DFT results

## monoclinic Li2PuSe6Zr2 (space group C2/m)
DFT-r2SCAN results
DOS at the Fermi level: 0.35 per eV per atom

## orthorhombic B4NbW2 (space group Immm)
DFT-r2SCAN results
niobium 4d occupation number per atom: 4.2
centroid of the occupied Nb 4d PDOS (EF = 0): -4.69 eV
tungsten 5d occupation number per atom: 4.9
centroid of the occupied W 5d PDOS (EF = 0): -4.30 eV
boron 2p occupation number per atom: 2.5
centroid of the occupied B 2p PDOS (EF = 0): -6.20 eV

## Ca3Ag2Si4 (space group C2/m)
DFT-r2SCAN results
free-carrier plasma energy without interband screening: 3.45 eV
minimum unscreened ħω_p over polarizations: 2.12 eV
lowest plasmon energy ħω_pl: 13.42 eV
solar absorptance αs (opaque): 56 %
visible light transmission (VLT) through a 10 nm film: 33 %
spectral width of the indefinite-permittivity range: 0.19 eV

## trigonal F6NaSnTl (space group P312)
DFT-r2SCAN results
conduction-band effective mass: 0.74 m₀

## TlSr3RhO6 (space group R-3c)
DFT-r2SCAN results
hull distance: 0.0 meV atom⁻¹
cohesive energy of the solid: 4.88 eV atom⁻¹
density ρ: 7.04 g cm⁻³
DFT+SOC formation energy: -2.151 eV atom⁻¹

## monoclinic Ni3O14P4Pb (space group P2_1/c)
r²SCAN+U results
largest on-site spin moment (sphere-integrated): 1.74 Bohr magnetons
mean spin-splitting energy over the uppermost 1 eV of the occupied bands: 0.016 eV
splitting between spin-up and spin-down bands averaged over the bottom 1 eV of empty states: 0.007 eV
total energy of the lowest non-AM ordering minus that of the lowest AM ordering: 0.7 meV per magnetic atom

## monoclinic C5Ti6 (space group C2/m)
DFT-r2SCAN results
average Bader volume per Ti atom: 9.4 Å^3
average Bader volume per C atom: 13.2 Å^3

## orthorhombic Ag7YZn5 (space group Imm2)
DFT-r2SCAN results
EFG tensor eigenvalue Vzz for Y: -1.34 ×10²¹ V/m²
asymmetry parameter η of the Y EFG tensor: 0.45

## CaTaRh (space group P4/nmm)
DFT-r2SCAN results
mean imaginary part of the interband dielectric function from 800 to 2500 nm: 12

## K3Y(PO4)2 (space group P-3m1)
DFT-r2SCAN results
volume per atom: 15.0 Å3/atom

## tetragonal Hf2Rh2Y (space group I4/mmm)
DFT-r2SCAN results
unscreened plasma frequency: 3.21 eV
root-mean-square Fermi velocity: 2.97 ×10⁵ m/s
ρ0 × λ: 16.3 ×10⁻¹⁶ Ω m²
ħω_p,min: 3.10 eV
largest principal value of ωp: 3.41 eV
ρλ product along the best axis: 15.2 ×10⁻¹⁶ Ω m²

## ScZr2N2 (space group Immm)
DFT-r2SCAN results
scandium 3d occupation number per atom: 1.7
centroid of the occupied Sc 3d PDOS (EF = 0): -2.21 eV
zirconium 4d occupation number per atom: 2.6
centroid of the occupied Zr 4d PDOS (EF = 0): -2.81 eV
nitrogen 2p occupation number per atom: 4.1
centroid of the occupied N 2p PDOS (EF = 0): -4.74 eV

## tetragonal Ir2RhTa3 (space group P4/mmm)
DFT-r2SCAN results
absorption cross section per particle volume (C_abs/V) for a small sphere immersed in water, 400 to 700 nm: 9.2 μm²/μm³
absorption cross section per particle volume (C_abs/V) for a small sphere immersed in water, 700 to 1350 nm: 7.8 μm²/μm³

## orthorhombic Ge2RuY (space group Immm)
DFT-r2SCAN results
interband ε2 at 3 eV: 13
interband ε2 at 5 eV: 10

## TlI-type thallium(I) bromide
DFT-HSE06 results
calculated band gap Eg: 2.69 eV
experimental value: TlBr (CsCl type, Pm-3m): band gap 2.68 eV (indirect)

## monoclinic CoPtRh (space group C2/m)
DFT-r2SCAN results
average Bader volume per Co atom: 9.9 Å^3
average Bader volume per Rh atom: 14.3 Å^3
average Bader volume per Pt atom: 16.5 Å^3

## monoclinic CN2O2Y6 (space group C2/m)
DFT-r2SCAN results
remark: metallic, and in good metals electrons carry most of the heat
bulk/shear modulus ratio: 1.39
compressional wave velocity: 6.69 km s⁻¹
transverse acoustic velocity: 4.06 km s⁻¹
Debye velocity: 4.48 km s⁻¹
Debye temperature (ΘD): 526 K
theoretical minimum κL: 1.3 W/(m K)

## TiMnB3 (space group Cmcm)
DFT-r2SCAN results
Mn quadrupolar coupling constant CQ (absolute value): 21.1 MHz
highest zero-field quadrupole resonance frequency of the Mn nuclei: 5.71 MHz

## orthorhombic Br3CuK2 (space group Pnma)
r²SCAN+rVV10 results
bandgap pressure coefficient αP: 141 meV/GPa
calculated bandgap volume deformation potential αV: -3.01 eV
calculated direct-gap volume deformation potential aV: -3.01 eV
K: 21.3 GPa

## orthorhombic AlGeNi4 (space group Pmc2_1)
DFT-r2SCAN results
elastic tensor component C11: 276 GPa
elastic tensor component C12: 171 GPa
elastic tensor component C13: 134 GPa
elastic tensor component C22: 316 GPa
elastic tensor component C23: 107 GPa
elastic tensor component C33: 315 GPa

## tetragonal Cr2PtRh (space group I-4m2)
DFT-r2SCAN results
CIELAB lightness: 84
a* (CIELAB colour): -1
b*: 4
chroma in the CIE L*a*b* colour space: 4

## Mg2Fe3Ge4 (space group Fmmm)
DFT-r2SCAN results
DOS at the Fermi level: 0.45 per eV per atom

## orthorhombic BiCaIn (space group Cmcm)
r²SCAN+rVV10 results
3d-projected local density of states at the Fermi level per eV per calcium atom: 0.038
5s-projected local density of states at the Fermi level per eV per indium atom: 0.042
5p-projected local density of states at the Fermi level per eV per indium atom: 0.046
6s-projected local density of states at the Fermi level per eV per bismuth atom: 0.003
6p-projected local density of states at the Fermi level per eV per bismuth atom: 0.031

## tetragonal BCu3Se4 (space group I-42m)
DFT-r2SCAN results
intensity reflection coefficient at 450 nm: 9 %
intensity reflection coefficient at 550 nm: 5 %
intensity reflection coefficient at 633 nm: 42 %
intensity reflection coefficient at 650 nm: 48 %

## rhombohedral Br6Ga2Sr (space group R3)
r²SCAN+rVV10 results
mh* (ab plane): 7.8 m₀
hole mass parallel to the c-axis: 1.6 m₀

## orthorhombic F8K2NpSr (space group Pmmm)
DFT-r2SCAN results
volume per atom: 16.8 Å3/atom

## tetragonal GaHfRu2 (space group P4/mmm)
DFT-r2SCAN results
Ru–Ga nearest-neighbor distance: 2.65 angstrom
Ru–Hf nearest-neighbor distance: 2.76 angstrom

## monoclinic Rb2SmTe4Y (space group P2/m)
r²SCAN+rVV10 results
mh* (∥ b): 0.38 m₀
hole effective mass along a: 0.39 m₀
out-of-plane hole effective mass (⊥ ab): 2.5 m₀

## monoclinic I6RbU (space group C2/m)
r²SCAN+rVV10 shifted to the HSE06 gap results
index of refraction at 589 nm for light polarized 31° from the c-axis: 2.38
b-axis refractive index at 589 nm: 2.81
refractive index at 589 nm in a direction 45° from the a axis: 2.93

## tetragonal Ni2Se4V (space group P-42m)
DFT-r2SCAN results
average spin moment per Ni atom including induced moments: 1.39 Bohr magnetons

## tetragonal CGe2PuTc2 (space group P4/mmm)
DFT-r2SCAN results
magnetic polarization J: 0.68 T
spin polarisation at the Fermi level: 70 %

## monoclinic CrF3In (space group C2/m)
DFT-HSE06 results
calculated band gap Eg: 1.52 eV